Task: estimate the r²SCAN result for AgScSb2 (space group P4/nmm).
Answer: mean Bader basin volume (Sc) 12.8 Å³, mean Bader basin volume (Ag) 19.9 Å³ and mean Bader basin volume (Sb) 29.3 Å³